interstitial indium near the interface between amorphous Al2O3 and the underlying amorphous InGa3Zn2O8, 2.8 Å into the amorphous InGa3Zn2O8 from interface 1, bonded to 6 O at charge +3, bonded to 1 Ga + 3 O at charge +1 by HISS (remark: one site in one model; a metastable level in HSE06; the glass itself may hold the carrier; the same calculation in HSE06 missed its lab check) => trap energy ET − EV for the +2/+1 transition, with respect to the a-InGa3Zn2O8 valence band 3.14 eV